Calculated properties

| Compound | Symmetry | Case | Method | Remark | Result |
|---|---|---|---|---|---|
| Mn2Co3As | P-3m1 | - | r2SCAN meta-GGA | - | average volume per atom 11.7 Å³/atom |
| Rb<sub>3</sub>BAs<sub>2</sub> | Immm | - | r2SCAN meta-GGA | - | r2SCAN electronic dielectric constant 4.24 |
| CsBa<sub>7</sub>Bi<sub>3</sub>Se<sub>3</sub> | R3 | - | r2SCAN+rVV10 | - | average volume per atom 39.7 Å³/atom |
| Y<sub>4</sub>RhSe<sub>3</sub> | Cmcm | (111)-oriented surface | r2SCAN meta-GGA | - | surface formation energy 0.86 J m-2 |
| double perovskite La<sub>2</sub>MgSnO<sub>6</sub> | - | - | PBE0 | - | total magnetic moment per atom 0.00 μ_B/atom |
| Sc6Zr2C7 | Fm-3m | - | r2SCAN meta-GGA | - | enthalpy of formation -0.62 eV atom⁻¹ |
| Ga4Sn3Ta3S20 | P1 | - | r2SCAN meta-GGA | - | theoretical density 4.20 g/cm³; energy above the convex hull of competing phases 108 meV per atom; cohesive energy E<sub>c</sub> 4.15 eV atom⁻¹ |
| Ta<sub>6</sub>BCN | P312 | - | r2SCAN meta-GGA | - | total magnetic moment per atom 0.00 μ_B/atom |
| BiScS3 | Pnma | - | HSE06+D3 | - | calculated direct band gap 2.17 eV; calculated band gap with SOC 1.78 eV; theoretical density 5.26 g/cm³; energy above the convex hull of competing phases 6 meV per atom |
| Y<sub>5</sub>Ir<sub>4</sub>Ge<sub>10</sub> | P4/mbm | (201)-oriented surface | r2SCAN meta-GGA | - | surface formation energy 1.41 J m-2 |
| Hf<sub>9</sub>Ge<sub>5</sub> | I4/mcm | spin-restricted | r2SCAN meta-GGA | - | average volume per atom 19.1 Å³/atom |
| NiSe<sub>6</sub>I<sub>2</sub> | P-1 | - | HSE06 hybrid DFT | - | calculated band gap 1.56 eV |
| tetraarsenic pentasulfide | P2<sub>1</sub>/m | (110)-oriented surface | r2SCAN+rVV10 | - | surface formation energy 0.17 J m-2 |
| Ag6Ta5TeF36 | Pm | - | r2SCAN meta-GGA | - | calculated band gap 1.67 eV |
| La2CeYTi2O10 | Pm | - | r2SCAN meta-GGA | the magnetic order is undecided | highest magnetic moment on any atom 0.92 μB; spontaneous magnetization 0.05 T; energy by which FM order is favored over the best competing order 0.0 meV per magnetic atom |
| Sr2Ni2GeP | P21 | (101) surface, no spin | r2SCAN meta-GGA | - | surface formation energy 1.02 J m-2 |